First-principles data

A surface W atom (bonded to H and 10 W, and to Si of the adsorbate; level with the adsorbate-free surface's top heavy atom; one of 2 alike) beside reacted SiH3Cl (split into SiH3 (on W) and Cl (on W)) on clean W(110) surface (adsorbate coverage of 0.88 per nm²) was studied in PBEsol ΔSCF on r²SCAN+rVV10 geometries (remark: its lab check passed, but had no case like this; other products may be lower), where its W 4f7/2 binding energy (referenced to the Fermi level, calibrated to one measured line) equals 31.07 eV and its ΔE_B(W 4f7/2) relative to the substrate line equals -0.32 eV.